DFT results

We ran r2SCAN meta-GGA on VPd3 in P63/mmc and found that its elastic constant C13 is 119.2 GPa, its elastic constant C33 is 324.8 GPa, its elastic constant C44 is 44.18 GPa, its largest spin moment on one atom is 1.428 μB, its orbital moment of the most magnetic element is 0.004 μB and its Poisson's ratio (Hill average) is 0.343.
When BaAu2 in P6/mmm is calculated with r2SCAN meta-GGA, the elastic constant C13 is 32.46 GPa, the elastic constant C33 is 52.87 GPa, the elastic constant C44 is 20.55 GPa, the Poisson's ratio (Hill average) is 0.344, the longitudinal speed of sound in a polycrystal is 2.696 km/s and the transverse speed of sound in a polycrystal is 1.314 km/s.
We ran rVV10 on Sr3Bi2O4Te2 in R-3m and found that its elastic constant C13 is 26.44 GPa, its elastic constant C33 is 63.47 GPa, its elastic constant C44 is 13.68 GPa, its Poisson's ratio (Hill average) is 0.316, its longitudinal speed of sound in a polycrystal is 3.412 km/s and its transverse speed of sound in a polycrystal is 1.771 km/s.
We ran DFT (PBEsol) on Nb4ZrFe5 in P4/mmm (at 6 GPa) and found that its elastic constant C13 is 184.4 GPa, its elastic constant C33 is 316.5 GPa, its elastic constant C44 is 52.36 GPa, its largest spin moment on one atom is 1.090 μB, its Poisson's ratio (Hill average) is 0.383 and its longitudinal speed of sound in a polycrystal is 5.881 km/s.
When HfInS2 in R-3m is calculated with DFT (PBEsol), the elastic constant C13 is 6.79 GPa, the elastic constant C33 is 98.73 GPa, the elastic constant C44 is 2.76 GPa and the Poisson's ratio (Hill average) is 0.335.
When Ba3SrGe2O6 in P-3m1 is calculated with DFT (PBEsol), the elastic constant C13 is 41.59 GPa, the elastic constant C33 is 124.9 GPa, the elastic constant C44 is 21.81 GPa, the Poisson's ratio (Hill average) is 0.409, the longitudinal speed of sound in a polycrystal is 3.904 km/s and the transverse speed of sound in a polycrystal is 1.533 km/s.
Experiment gives unstrained CdSe (P63mc) a Poisson's ratio of 0.37. We ran rev-vdW-DF2 on cadmium selenide (CdSe) in R-3m (on the lattice of CdTe) and found that its elastic constant C13 is -2.43 GPa, its elastic constant C33 is 1.74 GPa, its elastic constant C44 is 1.12 GPa and its Poisson's ratio (Hill average) is 0.175.
When TaAu3 in P-6m2 is calculated with r2SCAN meta-GGA, the elastic constant C13 is 129.1 GPa, the elastic constant C33 is 243.3 GPa, the elastic constant C44 is 32.06 GPa, the Poisson's ratio (Hill average) is 0.405, the longitudinal speed of sound in a polycrystal is 3.347 km/s and the transverse speed of sound in a polycrystal is 1.338 km/s.
We ran r2SCAN meta-GGA on V2CrMo in P4/mmm (on the lattice of V2CrMn) and found that its elastic constant C13 is 243.5 GPa, its elastic constant C33 is 574.7 GPa, its elastic constant C44 is 66.86 GPa, its largest spin moment on one atom is 0.000 μB, its Poisson's ratio (Hill average) is 0.375 and its longitudinal speed of sound in a polycrystal is 7.432 km/s.
We ran AM05 on KBaSb in P-62m and found that its elastic constant C13 is 14.58 GPa, its elastic constant C33 is 43.95 GPa, its elastic constant C44 is 14.74 GPa, its Poisson's ratio (Hill average) is 0.262, its longitudinal speed of sound in a polycrystal is 3.183 km/s and its transverse speed of sound in a polycrystal is 1.808 km/s.
When BaHfAs2O8 in P-3m1 is calculated with DFT (PBEsol), the elastic constant C13 is 25.03 GPa, the elastic constant C33 is 80.56 GPa, the elastic constant C44 is 37.60 GPa, the Poisson's ratio (Hill average) is 0.260, the longitudinal speed of sound in a polycrystal is 4.705 km/s and the transverse speed of sound in a polycrystal is 2.679 km/s.
When Mg2SnSiN4 in I-4 is calculated with DFT (PBEsol), the elastic constant C13 is 131.2 GPa, the elastic constant C33 is 185.5 GPa, the elastic constant C44 is 124.2 GPa, the Poisson's ratio (Hill average) is 0.284, the longitudinal speed of sound in a polycrystal is 7.712 km/s and the transverse speed of sound in a polycrystal is 4.233 km/s.
We ran r2SCAN meta-GGA on Al4SnSb2Se in I-42m and found that its elastic constant C13 is 39.06 GPa, its elastic constant C33 is 82.04 GPa, its elastic constant C44 is 38.66 GPa, its Poisson's ratio (Hill average) is 0.261, its longitudinal speed of sound in a polycrystal is 4.837 km/s and its transverse speed of sound in a polycrystal is 2.751 km/s.
When KIrS2 in P-3m1 is calculated with r2SCAN meta-GGA, the elastic constant C13 is 39.16 GPa, the elastic constant C33 is 116.0 GPa, the elastic constant C44 is 33.79 GPa, the Poisson's ratio (Hill average) is 0.265, the longitudinal speed of sound in a polycrystal is 4.764 km/s and the transverse speed of sound in a polycrystal is 2.692 km/s.
When LiLuTe2 in R-3m is calculated with DFT (PBEsol), the elastic constant C13 is 20.01 GPa, the elastic constant C33 is 58.68 GPa, the elastic constant C44 is 20.64 GPa, the Poisson's ratio (Hill average) is 0.234, the longitudinal speed of sound in a polycrystal is 3.180 km/s and the transverse speed of sound in a polycrystal is 1.874 km/s.
We ran r2SCAN meta-GGA on TaMoC2 in P-6m2 and found that its elastic constant C13 is 155.2 GPa, its elastic constant C33 is 829.3 GPa, its elastic constant C44 is 158.1 GPa, its Poisson's ratio (Hill average) is 0.262, its longitudinal speed of sound in a polycrystal is 7.119 km/s and its transverse speed of sound in a polycrystal is 4.043 km/s.